Within DFT-r2SCAN, Ba5Rh2O9 in P321 is found to have a 5p-projected electron count per Ba site in the occupied bands of 5.8, an occupied Ba 5p band center relative to the Fermi level of -11.85 eV, a 4d-projected electron count per Rh site in the occupied bands of 7.0, an occupied Rh 4d band center relative to the Fermi level of -3.44 eV, a 2p-projected electron count per O site in the occupied bands of 5.1 and an occupied O 2p band center relative to the Fermi level of -2.84 eV.
Within DFT-r2SCAN, In2 La2 Zn15 in R3̄m, rhombohedral is found to have a La 5d partial density of states at the Fermi level per eV per La atom of 0.53, a La 4f partial density of states at the Fermi level per eV per La atom of 0.11, a Zn 3d partial density of states at the Fermi level per eV per Zn atom of 0.005, an In 5s partial density of states at the Fermi level per eV per In atom of 0.026 and an In 5p partial density of states at the Fermi level per eV per In atom of 0.18.
Within DFT-r2SCAN, Co1 Fe3 in Imma, orthorhombic is found to have an unscreened Drude plasma energy of 6.26 eV, a smallest eigenvalue of the unscreened plasma frequency tensor of 6.09 eV, a lowest plasmon excitation energy of 7.05 eV, a plasmonic quality factor −ε1/ε2 at 633 nm of 0.12, a fraction of incident sunlight absorbed by an opaque specimen of 38 % and a T_vis of a 10 nm film of 24 %.
Within DFT-r2SCAN, Ag2 In3 Ti3 in Immm, orthorhombic is found to have a net spin moment of 0.0 μ_B/atom.